DFT results

gas-phase reaction Cu(acac)(PF3) → Cu(acac) + PF3, acac: acetylacetonato
functional: a collision-limit estimate on r²SCAN-D4//PBE0-D3(BJ)
remark: not checked against measurements
log10 of an upper bound on the high-pressure rate constant in s⁻¹ at 200 °C: -1.7
log10 of an upper bound on the high-pressure rate constant in s⁻¹ at 300 °C: 1.7
log10 of an upper bound on the high-pressure rate constant in s⁻¹ at 400 °C: 4.1